Simulation summary

Crystal	Case	Method	Remark	Result
indium zinc oxide (amorphous, 1 In per 3 Zn)	In atom (with a share of the trapped electrons; neighbours O at 2.16, 2.23, 2.25, 2.37 and 2.56 Å; nearest metal Zn at 2.91 Å; 3.02 Å from the defect) at interstitial H (charge -1; as a hydroxyl; nearest metals In at 2.4 Å, In at 2.5 Å, Zn at 2.6 Å, Zn at 2.8 Å and In at 3.0 Å)	DFT (r2SCAN)	such values missed their lab check, which had only other elements; a learned potential made the glass; it may ionize in a larger cell; metals trap two of the electrons, and in HSE06 such forms are almost never as stable as charge +1	quadrupole coupling C_Q of ¹¹⁵In 121 MHz; field-gradient asymmetry η 0.37
a single Y adatom on Ta(110)	-	DFT (PBEsol)	the same calculation in r2SCAN+rVV10 missed its lab check on barriers	hopping diffusion barrier in the easiest direction 0.105 eV